Calculated properties

* hexagonal KMo3Te3 [P63/m, No. 176]: r2SCAN+rVV10 mean Bader basin volume (K) 21.2 Å³, mean Bader basin volume (Mo) 15.3 Å³, mean Bader basin volume (Te) 39.1 Å³
* hexagonal RbV3O6(SeO3)2 [P63, No. 173]: r2SCAN electrons per atom (filled shells, O 2p) 4.8, band centre from the valence band top (filled shells, O 2p) -2.54 eV
* monoclinic Ac5NpN6 [C2/m, No. 12]: r2SCAN calculated band gap with spin-orbit coupling 0.00 eV
* monoclinic Y6P2TeSe3 [C2/m, No. 12]: r2SCAN reflectance (450 nm) 19 %, reflectance (550 nm) 12 %, reflectance (633 nm) 34 %, reflectance (650 nm) 39 %
* tetragonal SrCa2MgNi [P4/mmm, No. 123]: r2SCAN permittivity at 633 nm (ε1) -6.4, permittivity at 633 nm (ε2) 11
* orthorhombic Cu5Au6 [Immm, No. 71]: r2SCAN nearest neighbours (Cu–Au) 2.61 Å
* monoclinic C12H6N2O2S2 [P21/c, No. 14]: r2SCAN+rVV10 hole mass (along b) 3.0 m_e
* orthorhombic CaMgSi2 [Pnma, No. 62]: r2SCAN bulk modulus 58 GPa
* C4H7NO4 [C2/c]: r2SCAN+rVV10 electron density of states mass 4.0 m_e, effective density of conduction states at 300 K 2e+20 per cm³, distance to the next conduction band 0.17 eV, hole mass 3.4 m_e, hole density of states mass 5.7 m_e, effective density of valence states at 300 K 3.4e+20 per cm³
* BaBiAs [P21/m]: r2SCAN+rVV10 mean Bader charge (Ba) 1.30 e, mean Bader charge (Bi) -0.47 e, mean Bader charge (As) -0.83 e
* MoPt3 [Pmmn]: r2SCAN interband ε2 (3 eV) 29, interband ε2 (5 eV) 8.4
* Cu6TaVSe8 [P-4m2]: HSE06 calculated band gap 1.84 eV
* monoclinic Au4Zn5 [C2/m, No. 12]: r2SCAN mean Bader basin volume (Au) 19.9 Å³, mean Bader basin volume (Zn) 12.0 Å³
* monoclinic Au2CuAl [C2/m, No. 12]: r2SCAN unscreened plasma energy of free electrons 8.03 eV, least unscreened plasma energy over polarisations 7.63 eV, plasmonic quality −ε1/ε2 at 633 nm 0.87, sunlight absorbed by an opaque piece 25 %, daylight through a 10 nm film 33 %, width of hyperbolic range 0.00 eV
* orthorhombic Bi3InTe6 [Cmc21, No. 36]: r2SCAN+rVV10 nearest neighbours (In–Te) 2.76 Å, nearest neighbours (Bi–Te) 3.13 Å
* rhombohedral Cu2Sn3 [R-3c, No. 167]: r2SCAN colour CIELAB (L*) 93, colour CIELAB (a*) -1, colour CIELAB (b*) 2, colour CIELAB (C*) 2
* pyrochlore Tm2Ru2O7: r2SCAN largest spin moment within a sphere without 4f moments 1.18 μB
* tetragonal NbCuSi [I4/mmm, No. 139]: r2SCAN colour CIELAB (L*) 76, colour CIELAB (a*) -1, colour CIELAB (b*) 2, colour CIELAB (C*) 2
* tetragonal Ti5Mo [P4/mmm, No. 123]: r2SCAN permittivity at 633 nm (ε1) -1.1, permittivity at 633 nm (ε2) 17
* orthorhombic RbK2NaCl4 [Cmcm, No. 63]: r2SCAN+rVV10 energy above hull 60 meV/atom, cohesive energy 3.32 eV/atom, density 2.21 g/cm³
* triclinic Pd(AsF6)2 [P-1, No. 2]: HSE06 calculated least direct gap 2.97 eV, calculated band gap with spin-orbit coupling 2.95 eV
* Ru [P63/mmc]: r2SCAN volume 13.5 Å³/atom
* orthorhombic La4InSnN [Cmcm, No. 63]: r2SCAN mean Bader charge (La) 1.41 e, mean Bader charge (In) -1.84 e, mean Bader charge (Sn) -1.98 e, mean Bader charge (N) -1.81 e
* BaSrNi4V4O16 [I-4c2]: r2SCAN+U electron effective mass 8.00 m_e
* tetragonal La2PdO2 [I4/mmm, No. 139]: r2SCAN shear modulus 22.0 GPa, Young's modulus 59.2 GPa, Poisson ratio 0.35, density 6.69 g/cm³, hydrostatic bulk modulus 64.1 GPa, universal anisotropy index 6.1
* orthorhombic K2Na(CO3)(HCO3)·2H2O [Pnma, No. 62]: r2SCAN+rVV10 calculated band gap 5.01 eV
* rhombohedral CuRhF6 [R-3, No. 148]: r2SCAN magnetisation 0.25 T
* tetragonal Ca4Bi2Te [I-42d, No. 122]: r2SCAN+rVV10 mean Bader charge (Ca) 1.39 e, mean Bader charge (Bi) -1.99 e, mean Bader charge (Te) -1.57 e
* orthorhombic Cs2AuTaSe4 [Fddd, No. 70]: r2SCAN+rVV10 formation energy -1.07 eV/atom
* cubic Ba2LaPtO6 [Fm-3m, No. 225]: r2SCAN bulk modulus 135 GPa
* KCaPmBr6 [P-31c]: r2SCAN+rVV10 volume 36.2 Å³/atom
* monoclinic C14H11O4Rb [C2/c, No. 15]: r2SCAN+rVV10 bulk over shear modulus 2.47, longitudinal sound speed 3.46 km/s, transverse sound speed 1.77 km/s, mean sound speed 1.98 km/s, Debye temperature 273 K, minimum lattice thermal conductivity 0.83 W/(m K)